With r2SCAN meta-GGA, we obtain for hexagonal Ta5Si3 in P63/mcm a magnetic moment of 0.00 μB per atom.
With HSE06+D3, we obtain for NaZn2InTe4 (sodium zinc indium telluride) in I-42m, No. 121 a magnetic moment of 0.00 μB per atom.
With r2SCAN+U, we obtain for Li2Co(CO3)2 in Fdd2 a magnetic moment of 0.00 μB per atom.
Calculations on Ca4CoNi2C5 (calcium cobalt nickel carbide) in C2/m, No. 12 with r2SCAN+rVV10 yield a magnetic moment of 0.00 μB per atom.
Calculations on Tb3Pt4Ga7 in C2/m with r2SCAN meta-GGA (remark: 4f moments left out) yield a magnetic moment of 0.00 μB per atom.
With r2SCAN meta-GGA, we obtain for BiAlB2O6 in C2, No. 5 a magnetic moment of 0.00 μB per atom.
Calculations on Ge3As2Te6 in R-3m, No. 166 with r2SCAN+D4 yield a magnetic moment of 0.00 μB per atom.
Calculations on Ag2BiCuTe4 in I-42m with r2SCAN+rVV10 yield a magnetic moment of 0.00 μB per atom.
With r2SCAN meta-GGA, we obtain for In2SbTe in P4/mmm a magnetic moment of 0.00 μB per atom.
Calculations on K2HgO2 (potassium mercury oxide) in I4/mmm, No. 139 with HSE06 hybrid DFT yield a magnetic moment of 0.00 μB per atom.
Calculations on Sc4TaN5 in C2/m with r2SCAN meta-GGA yield a magnetic moment of 0.00 μB per atom.
With r2SCAN meta-GGA, we obtain for Th2Ir6B (thorium iridium boride) in Fm-3m, No. 225 a magnetic moment of 0.00 μB per atom.